| compound | symmetry | case | theory | bulk modulus B [GPa] | measured |
|---|---|---|---|---|---|
| In3Sb2As | P3m1 | - | PBE | 40 | - |
| spinel-type HgAl₂Se₄ | - | - | PET-OMAD-S (machine-learned potential) | 69 | HgAl2Se4 (defect chalcopyrite, I-4): bulk modulus = 66 GPa (second-order Birch-Murnaghan fit, high-pressure X-ray diffraction) |
| trigonal In₃GaAs₄ | P3m1, trigonal | - | MACE-MPA-0 (machine-learned potential) | 53 | - |
| layered hexagonal AlN | P63/mmc | started as P63/mmc | MACE-MPA-0 (machine-learned potential) | 223 | AlN (wurtzite, P63mc): bulk modulus = 210 GPa (derived from measured elastic constants) |
| rhombohedral NaBiSe₂ | R-3m, rhombohedral | - | PBEsol | 38 | - |
| cubic germanium carbide | F-43m, cubic | with the lattice vectors of SiC | PBEsol | 322 | - |
| rhombohedral GaAl₃O₆ | R-3, rhombohedral | - | r2SCAN | 206 | - |
| rhombohedral MnWF₆ | R-3, rhombohedral | - | PET-OMat-S (machine-learned potential) | 12 | - |